First-principles data

r2SCAN + spin-orbit coupling run on alpha-tin(II) diphosphate (P21/c), holes finished: Seebeck coefficient at 900 K (doping 1e+18 per cm³) = 776 μV/K, Seebeck coefficient at 900 K (doping 1e+19 per cm³) = 578 μV/K, Seebeck coefficient at 900 K (doping 1e+20 per cm³) = 380 μV/K, Seebeck coefficient at 900 K (doping 1e+21 per cm³) = 186 μV/K
r2SCAN + spin-orbit coupling run on hafnium nitride chloride (R-3m), holes finished: Seebeck coefficient at 900 K (doping 1e+18 per cm³) = 668 μV/K, Seebeck coefficient at 900 K (doping 1e+19 per cm³) = 471 μV/K, Seebeck coefficient at 900 K (doping 1e+20 per cm³) = 278 μV/K, Seebeck coefficient at 900 K (doping 1e+21 per cm³) = 125 μV/K
r2SCAN + spin-orbit coupling run on cubic hafnium pyrophosphate (Pa-3), holes (remark: The holes are so heavy that they may hop rather than move in bands, which the calculation assumes) finished: Seebeck coefficient at 900 K (doping 1e+18 per cm³) = 864 μV/K, Seebeck coefficient at 900 K (doping 1e+19 per cm³) = 665 μV/K, Seebeck coefficient at 900 K (doping 1e+20 per cm³) = 467 μV/K, Seebeck coefficient at 900 K (doping 1e+21 per cm³) = 270 μV/K
r2SCAN + spin-orbit coupling run on barium metaniobate (C2221), holes (remark: The holes are so heavy that they may hop rather than move in bands, which the calculation assumes) finished: Seebeck coefficient at 900 K (doping 1e+18 per cm³) = 823 μV/K, Seebeck coefficient at 900 K (doping 1e+19 per cm³) = 624 μV/K, Seebeck coefficient at 900 K (doping 1e+20 per cm³) = 426 μV/K, Seebeck coefficient at 900 K (doping 1e+21 per cm³) = 229 μV/K
r2SCAN + spin-orbit coupling run on CdI2-type magnesium iodide (P-3m1), negative charge carriers (e⁻) finished: Seebeck coefficient at 900 K (doping 1e+18 per cm³) = -712 μV/K, Seebeck coefficient at 900 K (doping 1e+19 per cm³) = -514 μV/K, Seebeck coefficient at 900 K (doping 1e+20 per cm³) = -317 μV/K, Seebeck coefficient at 900 K (doping 1e+21 per cm³) = -130 μV/K
HSE06 + spin-orbit coupling run on ZnAs (Pbca), holes finished: Seebeck coefficient at 900 K (doping 1e+18 per cm³) = 456 μV/K, Seebeck coefficient at 900 K (doping 1e+19 per cm³) = 363 μV/K, Seebeck coefficient at 900 K (doping 1e+20 per cm³) = 180 μV/K, Seebeck coefficient at 900 K (doping 1e+21 per cm³) = 67 μV/K
r2SCAN + spin-orbit coupling run on AgCuTiTe3 (C2/m), holes (remark: The undoped crystal's own electrons and holes change the coefficient by 10 μV/K or more up to 10¹⁹ per cm³ at 300 K, up to 10²⁰ at 600 K and up to 10²⁰ at 900 K, and the second set's often at heavier doping and lower temperature too. Those values hang on the gap, and on giving electrons and holes the same relaxation time. r2SCAN usually makes a gap too narrow. HSE06 gives these bands a gap of 0.46 eV) finished: Seebeck coefficient at 900 K (doping 1e+18 per cm³) = 40 μV/K, Seebeck coefficient at 900 K (doping 1e+19 per cm³) = 45 μV/K, Seebeck coefficient at 900 K (doping 1e+20 per cm³) = 85 μV/K, Seebeck coefficient at 900 K (doping 1e+21 per cm³) = 113 μV/K
HSE06 + spin-orbit coupling run on Ga2Ge2O7 (P21/c), holes finished: Seebeck coefficient at 900 K (doping 1e+18 per cm³) = 862 μV/K, Seebeck coefficient at 900 K (doping 1e+19 per cm³) = 664 μV/K, Seebeck coefficient at 900 K (doping 1e+20 per cm³) = 465 μV/K, Seebeck coefficient at 900 K (doping 1e+21 per cm³) = 266 μV/K
HSE06 + spin-orbit coupling run on ScWN3 (P21/m), holes finished: Seebeck coefficient at 900 K (doping 1e+18 per cm³) = 812 μV/K, Seebeck coefficient at 900 K (doping 1e+19 per cm³) = 614 μV/K, Seebeck coefficient at 900 K (doping 1e+20 per cm³) = 416 μV/K, Seebeck coefficient at 900 K (doping 1e+21 per cm³) = 223 μV/K
r2SCAN + spin-orbit coupling run on CaZn(CO3)2 (R-3), holes finished: Seebeck coefficient at 900 K (doping 1e+18 per cm³) = 855 μV/K, Seebeck coefficient at 900 K (doping 1e+19 per cm³) = 657 μV/K, Seebeck coefficient at 900 K (doping 1e+20 per cm³) = 459 μV/K, Seebeck coefficient at 900 K (doping 1e+21 per cm³) = 262 μV/K
HSE06 + spin-orbit coupling run on 2H-SiC (P63mc), electrons finished: Seebeck coefficient at 900 K (doping 1e+18 per cm³) = -562 μV/K, Seebeck coefficient at 900 K (doping 1e+19 per cm³) = -365 μV/K, Seebeck coefficient at 900 K (doping 1e+20 per cm³) = -179 μV/K
HSE06 + spin-orbit coupling run on Sr2ScAlS5 (Cmc21), holes finished: Seebeck coefficient at 900 K (doping 1e+18 per cm³) = 749 μV/K, Seebeck coefficient at 900 K (doping 1e+19 per cm³) = 551 μV/K, Seebeck coefficient at 900 K (doping 1e+20 per cm³) = 356 μV/K, Seebeck coefficient at 900 K (doping 1e+21 per cm³) = 178 μV/K
HSE06 + spin-orbit coupling run on Rb2CdO2 (Pbcn), electrons finished: Seebeck coefficient at 900 K (doping 1e+18 per cm³) = -514 μV/K, Seebeck coefficient at 900 K (doping 1e+19 per cm³) = -318 μV/K, Seebeck coefficient at 900 K (doping 1e+20 per cm³) = -141 μV/K
HSE06 + spin-orbit coupling run on BaMgAsF (P4/nmm), negative charge carriers (e⁻) finished: Seebeck coefficient at 900 K (doping 1e+18 per cm³) = -554 μV/K, Seebeck coefficient at 900 K (doping 1e+19 per cm³) = -357 μV/K, Seebeck coefficient at 900 K (doping 1e+20 per cm³) = -177 μV/K
r2SCAN + spin-orbit coupling run on aluminum orthovanadate (C2/m), negative charge carriers (e⁻) finished: Seebeck coefficient at 900 K (doping 1e+18 per cm³) = -893 μV/K, Seebeck coefficient at 900 K (doping 1e+19 per cm³) = -695 μV/K, Seebeck coefficient at 900 K (doping 1e+20 per cm³) = -496 μV/K, Seebeck coefficient at 900 K (doping 1e+21 per cm³) = -296 μV/K
HSE06 + spin-orbit coupling run on IrSi3P3 (P21), holes finished: Seebeck coefficient at 900 K (doping 1e+18 per cm³) = 726 μV/K, Seebeck coefficient at 900 K (doping 1e+19 per cm³) = 527 μV/K, Seebeck coefficient at 900 K (doping 1e+20 per cm³) = 330 μV/K, Seebeck coefficient at 900 K (doping 1e+21 per cm³) = 139 μV/K